Calculations on one HF molecule in GeS2 with an amorphous structure (in the limiting constriction of one cell, whose centre lies 2.38 Å from the nearest atom of the undistorted network, shortest contact 2.01 Å for H···S) with transition-state theory on r²SCAN+rVV10 (remark: not checked against measurements; a learned potential made the glass; uncertain by an order of magnitude or more; a real film may be far more permeable) yield a cell-specific log10 permeability (mol/(m s Pa), dilute gas, T = 200 °C) of -14.5 and a cell-specific log10 permeability (mol/(m s Pa), dilute gas, T = 400 °C) of -14.6.
Calculations on one HF molecule in amorphous As2Se3 (at one cell's bottleneck, centred 2.24 Å from the nearest atom of the undisturbed glass, closest contact H to Se 2.04 Å) with transition-state theory on r²SCAN+rVV10 (remark: not checked against measurements; a learned potential made the glass; may hold only below about 10^3 Pa; a lower path may be missing; uncertain by an order of magnitude or more; a real film may be far more permeable) yield a cell-specific log10 permeability (mol/(m s Pa), dilute gas, T = 25 °C) of -20.2.
With transition-state theory on r²SCAN+rVV10, we obtain for one Ne atom in amorphous LaAlO3 (at one cell's bottleneck, in a ring of 2 Al, 2 La and 4 O atoms, centred 1.15 Å from the nearest atom of the undisturbed glass, closest contact Ne to O 2.33 Å) (remark: not checked against measurements; a learned potential made the glass; bonds of the glass change; the top is approximate, as no saddle converged; uncertain by an order of magnitude or more; a real film may be far more permeable) a cell-specific log10 permeability (mol/(m s Pa), dilute gas, T = 25 °C) of -44.9, a cell-specific log10 permeability (mol/(m s Pa), dilute gas, T = 200 °C) of -33.5 and a cell-specific log10 permeability (mol/(m s Pa), dilute gas, T = 400 °C) of -27.7.
Calculations on one Cl2 molecule in a-SiO2 with OH:Si = 1:6 (Si36O75H6 cell) (at one cell's bottleneck, in a ring of 11 Si and 11 O atoms, centred 2.07 Å from the nearest atom of the undisturbed glass, closest contact Cl to O 2.68 Å) with transition-state theory on r²SCAN+rVV10 (remark: not checked against measurements; the glass is a bond-switching model; may hold only below about 10^3 Pa; counted from a lower form of the glass; a lower path may be missing; uncertain by an order of magnitude or more; a real film may be far more permeable) yield a cell-specific log10 permeability (mol/(m s Pa), dilute gas, T = 25 °C) of -50.4.
Calculations on one Ar atom in Zr2Al2O7 with an amorphous structure with transition-state theory on PBE0-D3(BJ) on r²SCAN+rVV10 geometries (remark: not checked against measurements; a learned potential made the glass; uncertain by an order of magnitude or more; a real film may be far more permeable; in some cells a lower path may be missing, or one of the path's saddles is unconfirmed, so the barrier may be too low) yield a log10 permeability in mol/(m s Pa) at 25 °C (dilute-gas limit, median of 5 cells) of -106.3, a log10 permeability in mol/(m s Pa) at 200 °C (dilute-gas limit, median of 5 cells) of -72.4 and a log10 permeability in mol/(m s Pa) at 400 °C (dilute-gas limit, median of 5 cells) of -55.2.
Calculations on one Kr atom in amorphous HfAl2O5 (at one cell's bottleneck, in a ring of 4 Al, 2 Hf and 6 O atoms, centred 1.54 Å from the nearest atom of the undisturbed glass, closest contact Kr to O 2.54 Å) with transition-state theory on r²SCAN+rVV10 (remark: not checked against measurements; a learned potential made the glass; bonds of the glass change; a lower path may be missing; uncertain by an order of magnitude or more; a real film may be far more permeable) yield a cell-specific log10 permeability (mol/(m s Pa), dilute gas, T = 25 °C) of -111.7, a cell-specific log10 permeability (mol/(m s Pa), dilute gas, T = 200 °C) of -75.8 and a cell-specific log10 permeability (mol/(m s Pa), dilute gas, T = 400 °C) of -57.6.
With transition-state theory on r²SCAN on r²SCAN+rVV10 geometries, we obtain for one Cl2 molecule in standard-density a-SiO2 network prepared by the bond-switch technique (remark: not checked against measurements; the glass is a bond-switching model; may hold only below about 10^4 Pa; uncertain by an order of magnitude or more; a real film may be far more permeable) a log10 permeability in mol/(m s Pa) at 25 °C (dilute-gas limit, median of 5 cells) of -50.8.
With transition-state theory on r²SCAN+rVV10, we obtain for one He atom in amorphous MgAl2O4 (at one cell's bottleneck, in a ring of 2 Al, 2 Mg and 4 O atoms, centred 1.87 Å from the nearest atom of the undisturbed glass, closest contact He to Al 2.05 Å) (remark: not checked against measurements; a learned potential made the glass; uncertain by an order of magnitude or more; a real film may be far more permeable) a cell-specific log10 permeability (mol/(m s Pa), dilute gas, T = 25 °C) of -35.1, a cell-specific log10 permeability (mol/(m s Pa), dilute gas, T = 200 °C) of -27.1 and a cell-specific log10 permeability (mol/(m s Pa), dilute gas, T = 400 °C) of -23.1.
With transition-state theory on rev-vdW-DF2 on r²SCAN+rVV10 geometries, we obtain for one H2O molecule in amorphous TiSi2O6 (remark: not checked against measurements; a learned potential made the glass; may hold only below about 10^-4 Pa; uncertain by an order of magnitude or more; a real film may be far more permeable; in some cells one of the path's saddles is unconfirmed, so the barrier may be too low, or a lower path may be missing) a log10 permeability in mol/(m s Pa) at 25 °C (dilute-gas limit, median of 5 cells) of -21.5.